First-principles data

Calculations on CuYS2 (space group Pnma) with r2SCAN+D3(BJ) (remark: doubtful: it includes the strain energy of another functional's geometry) yield a formation energy of -1.62 eV per atom. Calculations on GaPO4 (space group I-4) with PBEsol yield a formation energy of -2.19 eV per atom. As measured, GaPO4 (trigonal, P3121) has a formation enthalpy of -1413 kJ/mol.